Crystal	System	Functional	Remark	log10(r_net / s⁻¹) per site at 150 °C, competing reactions neglected	log10(r_net / s⁻¹) per site at 250 °C, competing reactions neglected	log10(r_net / s⁻¹) per site at 350 °C, competing reactions neglected	log10(r_net / s⁻¹) per site at 450 °C, competing reactions neglected
bare TiN(100)	reaction C2H5S* → C2H5* + S* at a full inhibitor layer of diethyl disulfide (bound by Et2S2 → 2 C2H5S*; 2.8 per nm²), 1.78 nm² cell	transition-state theory on rev-vdW-DF2//r²SCAN+rVV10	r2SCAN+rVV10 missed its lab check on layers' densities and losses; a lower path may exist; the loss may only thin the layer; the product can fall back, so it assumes a further step that takes 1 s; the products may lie far above their lowest places; with estimated vibrations	-16.9	-13.7	-11.5	-9.9
1 ML H(fcc)/Ru(0001)	reaction Hf(NMe2)4 → Hf(NMe2)3* + NMe2* (Hf(NMe2)4 = tetrakis(dimethylamido)hafnium), A = 1.01 nm², P = 10 Pa	transition-state theory on rev-vdW-DF2//r²SCAN+rVV10	this method missed its lab check on sticking probabilities; a structure isn't fully relaxed; another reaction may be faster; crowded by its periodic images; from a constrained structure, not a true saddle; the product can fall back, so it assumes a further step that takes 1 s; with estimated vibrations	-14.6	-15.1	-15.3	-15.5